Simulation summary

HSE06 hybrid DFT gives an O vacancy with added NH near the a-Al2O3/a-InGaZnO4 interface (0.2 Å from interface 1 on the amorphous InGaZnO4 side) (remark: one site in one model; the glass itself may hold the carrier; the passivant doesn't stay bonded at the defect; the defect moves or rebonds away from this site; includes a wider rearrangement of the stack; an unsure charge correction; this method missed its lab check) a Fermi level above the amorphous InGaZnO4 VBM at which charge states +5 and +3 have equal formation energy of 1.69 eV.
LAK on r2SCAN geometries gives an O atom (bonded to 2 In and 1 Zn; 3.50 Å from the defect) at an O vacancy (charge +2; the missing O was bonded to 2 In, 1 Ga and 1 Zn; nearest metals Zn at 2.3 Å, In at 2.5 Å, In at 2.7 Å, Ga at 2.9 Å and In at 3.1 Å) in amorphous In-Ga-Zn-O (In:Ga:Zn = 3:1:1) (remark: such values missed their lab check; a learned potential made the glass; the sign means little, as η is near 1) a ¹⁷O C_Q of -3.14 MHz.
HSE06 hybrid DFT predicts that an oxygen–sulfur defect pair (O_i–S_C) in 4H-SiC (4H polytype, charge +1, spin 1/2, on the quasi-cubic site of C, about C1 symmetry, nucleus: Si with 1 O at 1.78 Å and 4 C at 1.90 to 1.95 Å, 1.9 Å from the atom with the most spin) (remark: this charge is never the stable one; the isotropic part lacks core polarization) has a Fermi-contact hyperfine coupling a for silicon-29 of 18.7 MHz and a ²⁹Si anisotropic HFCC A_aniso (A∥ = A_iso + 2A_aniso) of -0.56 MHz.
r2SCAN meta-GGA predicts that the O atom (of those within 4 Å) whose 1s level changes most at an O vacancy holding one H (charge +1) in amorphous In-Ga-Zn oxide (In:Ga:Zn = 2:1:3) (remark: such values missed their lab check; a learned potential made the glass; some sites include a lasting rearrangement of the glass) has a mean abs(C_Q) of ¹⁷O over 21 sites of 2.79 MHz, a lowest absolute value of C_Q(¹⁷O) across 21 sites of 0.88 MHz, an upper end of the range of ¹⁷O C_Q magnitudes across 21 sites of 5.61 MHz and a 1σ scatter of absolute ¹⁷O C_Q values over 21 sites of 1.34 MHz.
r2SCAN meta-GGA predicts that amorphous In2O3 with one added In atom (E_F = (E_VBM + E_CBM)/2) (remark: not checked against measurements; a learned potential made the glass) has a preferred charge state of 3 e.
HSE06 hybrid DFT gives a vacancy–zirconium defect pair (V_O–Zr_Si) in α-quartz SiO2 (total magnetization (μB): 0 for q = 0, 1 for q = -1) an acceptor level (0/-1) above E_v of 6.76 eV and an acceptor level (0/-1) below E_c of 1.06 eV.
rev-vdW-DF2//r2SCAN+rVV10 predicts that the reaction O-H* + O-Ti(OiPr)3* → (O)2Ti(OiPr)2* + iPrOH (later ligand exchange; following O-H* + Ti(OiPr)4 → O-Ti(OiPr)3* + iPrOH; the grafted Ti is bonded to two O of the surface) on monoclinic HfO2(-111) with hydroxyl coverages of 2.3 OH/nm² (terminal) and 2.3 OH/nm² (bridging) (in-plane supercell area 1.31 nm²) (remark: r2SCAN+rVV10 missed its lab check on barriers; a higher saddle may lie on the way; a lower path may exist) has a forward activation energy of 1.43 eV, a reverse reaction barrier relative to the adsorbed product state of 0.01 eV and a maximum uphill energy along the full pathway through desorption, from any state to any later one of 2.69 eV.
LDA + Kubo-Greenwood on PBEsol geometries gives randomly located zirconium vacancy defects (V_Zr) in AlZr3 [#221] (mean over directions with stationary atoms, defect-to-lattice-site ratio 5.8:100, or 8% of the zirconium positions) a residual electrical resistivity of 117 μΩ-cm and a residual electrical resistivity normalized by defect concentration of 20 μΩ cm per % of sites.
ωB97X-D3(BJ) gives gaseous W(CO)4(thf) (name: tetracarbonyl(tetrahydrofuran)tungsten) a zero-point energy correction of 4.175 eV.
LC-ωPBE-D3(BJ)/SMD//B3LYP-D4 predicts that H2O + Hf(OH)3(NH2) → NH3 + Hf(OH)4 (in water) (undissociated solutes at 1 mol L⁻¹ in pure water, no explicit solvent molecules) (remark: checked against only a few measurements) has a free-energy change ΔG from reactants to products at 25 °C of -71.9 kJ mol⁻¹.
r2SCAN meta-GGA gives an O atom (bonded to 4 Zn; 3.46 Å from the defect) at interstitial H (charge -1; as H on metal; nearest metals Zn at 1.6 Å, Ga at 2.2 Å, Ga at 2.6 Å, Ga at 3.0 Å and Zn at 3.1 Å) in amorphous In-Ga-Zn-O (In:Ga:Zn = 1:1:4) (remark: not checked against measurements; a learned potential made the glass; usually not the lowest form at this charge; includes a lasting rearrangement of the glass; without the cell's charged background, about 0.2 eV higher per unit of positive charge; with the core hole its sign may differ) an O 1s BE shift (initial state only) vs. mean O BE of the defect-free film of 0.53 eV and an initial-state O 1s core-level shift (CLS) from the same atom's binding energy in the pristine structure of -0.11 eV.
r2SCAN+rVV10 predicts that a surface Al atom (bonded to 3 O, and to S of the adsorbate; level with the adsorbate-free surface's top heavy atom) beside reacted EtSH (split into C2H5S (on Al) and H (on O)) on clean amorphous Al2O3 surface (θ = 0.90 nm⁻²) (remark: one small patch, and a learned potential made the glass; other products may be lower) has a minimum Al–O bond length of 1.71 angstrom, a maximum Al–O bond length of 1.84 angstrom and an aluminum–sulfur bond distance to the adsorbate of 2.20 angstrom.
r2SCAN+rVV10//rev-vdW-DF2 predicts that the reaction SiF3N(CH3)2* → N(CH3)2* + SiF3* on Si/Ti-terminated C54-TiSi2(131) (axes a < b < c) (remark: not checked against measurements) has a reaction energy with each species adsorbed separately of -0.75 eV.
HSE06 ΔSCF gives an added F atom (bonded to 1 Ge at 1.77 Å; 0.8 Å into the amorphous Al2O3 from the interface) at a Ge dangling bond (backed by three Ge) with added F (charge 0; 0.4 Å into the amorphous Al2O3 from the interface) in a stack of Al2O3 layer on the (001) surface of germanium (remark: atoms' shifts narrowly missed their lab check; one small model of the interface; the defect has rebonded away from its first site) a Ge-VBM-referenced F 1s binding energy E_b with single-line calibration to experiment of 683.43 eV.
RPBE ΔSCF on r2SCAN+rVV10 geometries gives a surface N atom (bonded to 3 Ti, and to Si of the adsorbate; level with the adsorbate-free surface's top heavy atom) beside the adsorbed product of the step N-H* + SiH3(NiPr2) → N-SiH3* + HNiPr2 on fully NH-covered TiN(111), with NH on the N sites that continue the bulk lattice (θ = 1.08 nm⁻²) (remark: its lab check passed, but had no case like this; an idealized termination; the product may have lower forms) a N 1s binding energy (referenced to the Fermi level, calibrated to one measured line) of 396.44 eV and a N 1s relative binding energy (substrate line set to zero) of -0.78 eV.
ωB97M-V/SMD//B3LYP-D4 with 12 explicit outer waters predicts that the aqueous equilibrium [Pt(NH3)(OH)4(H2O)] + NH3 ⇌ [Pt(NH3)2(OH)4] + H2O (remark: not checked against measurements, and ωB97M-V/SMD's mean absolute error on binding constants is 2.5 log units) has a log10 equilibrium constant (25 °C) of 10.2 and a standard Gibbs free energy of reaction at 25 °C of -58.2 kJ mol⁻¹.
ωB97M-V//ωB97X-D3(BJ) predicts that the gas-phase oxygen transfer Rh(Me-amd)(CO)2 + N2O → RhO(Me-amd)(CO)2 + N2 (Me-amd: N,N'-dimethylacetamidinate) (remark: this method missed its lab check on activation energies; part of the path wasn't followed, so the barrier may be higher; a far lower saddle may exist) has an activation enthalpy ΔH‡ at 298 K for the singlet pathway from isolated reactants of 175.0 kJ mol⁻¹.
detailed balance with unit sticking on RPBE//rev-vdW-DF2 predicts that Ni(dmap)2 adsorbed on Al-terminated NiAl(100) (dmap: 1-dimethylamino-2-propoxide) (remark: the same calculation in rev-vdW-DF2 missed its lab check on binding energies; a bond is so stretched that an adsorbate may be little more than its pieces) has a desorption rate constant at 200 °C, log10(k/s⁻¹) of -18.7, a desorption rate constant at 300 °C, log10(k/s⁻¹) of -12.2 and a desorption rate constant at 400 °C, log10(k/s⁻¹) of -7.7.
r2SCAN + one-dimensional multiphonon theory with HSE06 coupling gives a rhodium-on-gallium substitution in zinc-blende GaP (total magnetization (μB): 3 for q = -1, 2 for q = -2) (remark: from an extrapolated curve; such values missed their lab check badly, and real capture can be far faster) a σ_n (direct multiphonon, 300 K, q = -1) of 5.2e-17 cm².
PBEsol on r2SCAN geometries predicts that yttrium diffusion via vacancies in Mo [#229] (substitutional on the Mo site, paired with V_Mo) (remark: the same calculation in r2SCAN missed its lab check on differences between solutes) has an activation energy for diffusion including vacancy formation, thermal equilibrium vacancies of 4.01 eV and a diffusion activation energy at constant vacancy concentration of 1.03 eV.
PBEsol on r2SCAN geometries gives aluminum diffusion via vacancies in TaN [#189] (substitutional on the Ta site, paired with V_Ta) (remark: not checked against measurements; activation energies built on it missed their lab check) an E_m in the (001) plane of 3.82 eV, an upper-bound activation energy for migration in three dimensions of 4.72 eV and a peak energy of the highest impurity–vacancy exchange step, measured from the most strongly bound impurity–vacancy pair of 0.65 eV.
r2SCAN+rVV10 predicts that nitrogen-doped polar orthorhombic Hf0.5Zr0.5O2 (space group Pca2_1), N on 3.12% of anion sites, compensating V_O on 1.56% of O sites ((111) thin film, in-plane biaxial strain -2%, one Hf16Zr16O61N2 quasirandom supercell, homogeneous ferroelectric switching with the path passing through the tetragonal polymorph) (remark: not checked against measurements; the tetragonal structure is distorted) has a polarization switching barrier of 46.8 meV per formula unit, an energy difference between the reversed and initial states at fixed dopant positions of 26.6 meV per formula unit, a P_s = ΔP/2 along the c axis of 51.9 μC/cm² and an out-of-plane spontaneous polarization of 30.9 μC/cm².
PBEsol + harmonic transition-state theory on rescaled r2SCAN geometries and vibrations gives O migration by the interstitial mechanism in VC [Fm-3m] (at rest O takes a site of C and pushes that atom out) (remark: not checked against measurements; run without spin, though r2SCAN would give the crystal moments; a lower path may have been missed; most of the impurity would be trapped at vacancies, so a measured diffusivity would be lower) a base-10 logarithm of the diffusivity D (m²/s) at 100 °C of -58.6, a base-10 logarithm of the diffusivity D (m²/s) at 400 °C of -35.5, a base-10 logarithm of the diffusivity D (m²/s) at 800 °C of -24.7, an activation energy for diffusion from the Arrhenius slope at 400 °C of 3.85 eV and a base-10 logarithm of the Arrhenius prefactor for diffusion in m²/s at 400 °C of -6.7.
harmonic transition-state theory on optB88-vdW//rev-vdW-DF2 gives the formation of Ru(CO)3* and CO* from Ru(CO)4* on the (0001) facet of Ru already carrying 7.9 CO* per nm² (slab cell with a surface area of 1.02 nm²) (remark: the same calculation in rev-vdW-DF2 missed its lab check on clean surfaces' barriers; a ligand is bound by another atom than usual; only an estimate, as no saddle converged; may be too fast, as any rise to the separated fragments isn't counted) a log10 of the forward rate constant in s⁻¹ at 200 °C of 9.6, a log10 of the forward rate constant in s⁻¹ at 300 °C of 10.1 and a log10 of the forward rate constant in s⁻¹ at 400 °C of 10.4.
PBEsol on HSE06 geometries predicts that Ir on Al's site in wurtzite AlN [P63mc] (charge 0, spin 1, about C3v symmetry, nucleus: Al with 4 N at 1.88 to 1.91 Å, 3.21 Å from the atom with the most spin, mean of 3 alike) has a ²⁷Al C_Q of 2.73 MHz and a ∫(ρ↑ − ρ↓) dV over the atom's Voronoi cell of 0.005 electrons.
ωB97M-V/SMD//B3LYP-D4 gives Ge–N bond cleavage in GeF3-NHGe(OH)3 (a cluster model of an oxidized germanium nitride surface) by HCl in aqueous solution (reactants plus 3 explicit H2O, preformed etchant complex conc. 1 M, associative mechanism) (remark: this method missed its lab check; in ωB97M-V/SMD it lies below a neighboring minimum, so is no barrier from that side) a relative Gibbs energy of TS1 (Ge-Cl formation, 25 °C, separated reactants taken as zero) of 16.6 kJ mol⁻¹ and a relative Gibbs energy of TS4 (hydrogen transfer, 25 °C, separated reactants taken as zero) of -57.2 kJ mol⁻¹.
r2SCAN with semicore states gives a Ga atom (bonded to 5 O at 1.89 to 2.05 Å) in amorphous In-Ga oxide (In:Ga = 1:2) (defect-free, quenched sample 7) (remark: such values missed their lab check; a learned potential made the glass) a ⁷¹Ga NMR quadrupolar coupling parameter C_Q of 12.4 MHz.
HSE06 on r2SCAN geometries predicts that MgZnO2 (Pmc2₁) with 6.25% Ce substitution for Zn (1.3×10²¹ cm⁻³) (ordered alloy, neutral dopants in a periodic supercell, undoped r2SCAN lattice parameters, without SOC) (remark: not checked against measurements) has a calculated majority-spin in-gap impurity band centroid above the valence band edge of 2.45 eV, a calculated E_min − E_VBM for the majority-spin impurity band in the gap of 2.45 eV, a calculated highest energy of the dopant-induced gap band in the majority spin channel with respect to the VBM of 2.45 eV, an electron occupancy of the in-gap impurity band in the majority-spin channel of 100 %, a degree of localisation on Ce of the majority-spin impurity band in the gap of 99 % and a contribution of the atoms neighboring Ce to the majority-spin in-gap impurity band of 0.0 %.
HSE06-D3(BJ)//r2SCAN+rVV10 predicts that the reaction OH* + HCOOH → O2CH* + H2O (surface group's replacement) on amorphous InGaZnO4 with 6.9 OH per nm² (1.16 nm² cell) (remark: not checked against measurements; one patch of a glass that a learned potential made) has a reaction energy with reactants and products at infinite separation of -0.52 eV, a reaction energy ΔE_r before product desorption, referenced to the separated reactants of -1.10 eV and a volatile by-product desorption energy of 0.57 eV.
HSE06 ΔSCF on r2SCAN geometries gives an O atom (neighbours Zn at 1.98 Å (which has 4 O), Zn at 2.02 Å (4 O), In at 2.18 Å (5 O), In at 2.34 Å (5 O); 2.62 Å from the defect) at an O vacancy holding one H (charge +1; as H on metal; the missing O was bonded to 2 In and 1 Zn; nearest metals Zn at 2.0 Å, In at 2.1 Å, In at 2.5 Å, Zn at 2.8 Å and Zn at 3.2 Å) in indium zinc oxide (amorphous, 1 In per 5 Zn) (remark: not checked against measurements; a learned potential made the glass; without the cell's charged background, about 0.2 eV higher per unit of positive charge) an O 1s chemical shift in binding energy, referenced to the average of all O sites in the defect-free film of -0.11 eV.
rev-vdW-DF2//r2SCAN+rVV10 gives the reaction Ti* + 4 F* + SiI4(g) → Ti vacancy + TiF3I(g) + SiFI3(g) at a top Ti atom (originally bonded to 4 O and 2 F) on anatase TiO2(101) fluorinated to 10.3 F per nm² (1.16 nm² slab cell) (remark: r2SCAN+rVV10 missed its lab check on which materials etch) a net reaction energy per atom removed of 2.71 eV.
r2SCAN meta-GGA gives a lithium–manganese defect pair (Li_i–Mn_Ga) in wurtzite GaN (ground-state configuration in each charge state) (remark: not checked against measurements) a relaxation volume in charge state +1 with the Fermi level at the valence band maximum of 6.4 Å^3, a defect relaxation volume in charge state +1 at E_F = E_CBM of 12.1 Å^3, a dΔE_f/dε for (001) in-plane biaxial strain (positive in tension), q = +1, ε_F = 0 at the VBM of -147 meV/%, a strain sensitivity of the defect formation energy under [100] uniaxial tensile stress, signed minimum over orientations (q = +1, Fermi level at VBM) of -88 meV/% and a strain coefficient of the formation energy (tension positive) for uniaxial loading along [100] with free lateral relaxation, most positive over orientations, charge +1, Fermi level at E_V of -20 meV/%.